CCSD(T)//ωB97X-D3(BJ) predicts that the gas-phase proton-transfer reaction GeH4 + HCOOH → GeH3OCHO + H2 (remark: the same calculation in ωB97M-V missed its lab check on activation energies; its basis overbinds saddles with such heavy atoms, so the barrier is probably too low) has an activation enthalpy ΔH‡ at 298 K for the singlet pathway from isolated reactants of 162.3 kJ mol⁻¹.

optB88-vdW//PBE0-D3(BJ) gives the gas-phase reaction CH3NC(CH3)NCH2 → CH3NCCH2 + CH2NH (remark: the same calculation in ωB97M-V missed its lab check on main-group barriers) an activation enthalpy of an individual reaction step at 298 K of 260.9 kJ mol⁻¹.

ωB97M(2)//PBE0-D3(BJ) gives the gas-phase reaction PH2(NiPr2) → PH2(NHiPr) + propene (remark: not checked against measurements) a single-step barrier height in enthalpy at 298 K of 282.0 kJ mol⁻¹.

ωB97M-V//PBE0-D3(BJ) in PySCF gives the gas-phase reaction SbH2(OEt) → SbH3 + MeCHO (remark: not checked against measurements) a single-step barrier height in enthalpy at 298 K of 224.7 kJ mol⁻¹.

PBE0-D3(BJ) gives the gas-phase reaction OsCp2 + HF → OsCpF + CpH (remark: not checked against measurements; the saddle lies below the separated products; the barrier from the reactants' complex may be much higher) a ΔH^‡ at 298 K for one step, referenced to isolated reactants of 188.3 kJ mol⁻¹ and an activation entropy at 298 K and 1 bar for a single step, relative to separated reactants of -116 J/(mol K).

CCSD(T)//PBE0-D3(BJ) gives the gas-phase reaction SeF2 + NH3 → SeF(NH2) + HF (remark: not checked against measurements; the barrier from the reactants' complex may be much higher) a ΔH^‡ at 298 K for one step, referenced to isolated reactants of 98.7 kJ mol⁻¹.

CCSD(T)//ωB97X-D3(BJ) predicts that the homogeneous gas reaction in which SiH2I2 and Al(CH3)3 swap ligands to yield SiH2ICH3 and Al(CH3)2I (remark: not checked against measurements; its basis overbinds saddles with such heavy atoms, so the barrier is probably too low) has an activation enthalpy ΔH‡ at 298 K for the singlet pathway from isolated reactants of 71.2 kJ mol⁻¹.

r2SCAN-D4//ωB97X-D3(BJ) gives the abstraction ReF6(g) + H(g) → ReF5(g) + HF(g) (remark: the same calculation in ωB97M-V missed its lab check on activation energies; strong spin-orbit coupling is left out) a TS enthalpy relative to isolated reactants (triplet surface, T = 298 K) of -1.9 kJ mol⁻¹.

optB88-vdW//PBE0-D3(BJ) gives the gas-phase reaction Cu(Me-amd) → CuH + CH3NC(CH3)NCH2 (Me-amd: N,N'-dimethylacetamidinate) (remark: the same calculation in ωB97M-V missed its lab check on main-group barriers; the saddle lies below the separated products) an activation enthalpy of an individual reaction step at 298 K of 25.9 kJ mol⁻¹.

r2SCAN-D4//PBE0-D3(BJ) gives the gas-phase reaction Sb(SiMe3)3 + HF → Sb(SiMe3)2F + SiHMe3 (remark: not checked against measurements; the barrier from the reactants' complex may be much higher) a ΔH^‡ at 298 K for one step, referenced to isolated reactants of 167.7 kJ mol⁻¹.

ωB97M-V//PBE0-D3(BJ) predicts that the gas-phase reaction TaCl4(NEt2) → TaHCl4 + EtN=CHMe (remark: not checked against measurements; the saddle lies below the separated products) has a single-step barrier height in enthalpy at 298 K of 171.8 kJ mol⁻¹, a G_TS − G_reactants at 298 K and 1 bar, single step of 173 kJ mol⁻¹, a G_TS − G_reactants at 500 K and 1 bar, single step of 174 kJ mol⁻¹ and a G_TS − G_reactants at 700 K and 1 bar, single step of 174 kJ mol⁻¹.

ωB97M-V//PBE0-D3(BJ) gives the gas-phase reaction Ti(nBu)Cl3 → TiHCl3 + C4H8 (C4H8: 1-butene) (remark: not checked against measurements; the saddle lies below the separated products) a single-step barrier height in enthalpy at 298 K of 122.5 kJ mol⁻¹, a G_TS − G_reactants at 298 K and 1 bar, single step of 127 kJ mol⁻¹, a G_TS − G_reactants at 500 K and 1 bar, single step of 128 kJ mol⁻¹ and a G_TS − G_reactants at 700 K and 1 bar, single step of 130 kJ mol⁻¹.

ωB97M-V//PBE0-D3(BJ) predicts that the gas-phase reaction SiHMe(OEt)2 → Si(OEt)2 + CH4 (remark: this method missed its lab check) has a single-step barrier height in enthalpy at 298 K of 358.7 kJ mol⁻¹, a G_TS − G_reactants at 298 K and 1 bar, single step of 358 kJ mol⁻¹, a G_TS − G_reactants at 500 K and 1 bar, single step of 358 kJ mol⁻¹ and a G_TS − G_reactants at 700 K and 1 bar, single step of 358 kJ mol⁻¹.

ωB97M(2)//PBE0-D3(BJ) gives the gas-phase reaction Ta(OMe)5 + NH3 → Ta(NH2)(OMe)4 + MeOH (remark: not checked against measurements; the saddle lies below the separated products; the barrier from the reactants' complex may be much higher) a ΔH^‡ at 298 K for one step, referenced to isolated reactants of 11.7 kJ mol⁻¹.

ωB97M(2)//ωB97M-V predicts that the gas-phase reaction Zr(MeCp)(OiPr)3 → Zr(MeCp)H(OiPr)2 + Me2CO (remark: not checked against measurements; the saddle lies below the separated products) has a single-step barrier height in enthalpy at 298 K of 189.5 kJ mol⁻¹.

r2SCAN+rVV10//PBE0-D3(BJ) gives the gas-phase reaction Al(N(CH3)2)2(acac) → Al(CH3C(O)CHC(CH2)O)(N(CH3)2) + HN(CH3)2 (acac: acetylacetonate) (remark: the same calculation in ωB97M-V missed its lab check on main-group barriers; the saddle lies below the separated products) an activation enthalpy of an individual reaction step at 298 K of 110.3 kJ mol⁻¹.